crystal, space group, method, result
PoO2, Fm-3m, "Meep, on r2SCAN with the gap of HSE06", wire-grid extinction ratio (ER) at λ = 193 nm 32.2 dB; WGP transmittance at 193 nm 23 %
Cu₂HgS₄Si, "I4̄2m, tetragonal", r2SCAN+rVV10, theoretical E_P at the smallest direct gap 2.27 eV
chalcopyrite BCuSe₂, -, DFT-HSE06, theoretical band-gap energy 2.38 eV
Bi₂Mg₂Sr, "P3̄m1, trigonal", DFT-r2SCAN, density 5.73 g/cc; energy relative to competing phases -107 meV/atom; atomization energy per atom 2.72 eV/atom